compound	theory	average volume per atom [Å3/atom]
full-Heusler Ba₂AuSb	GAM	38.3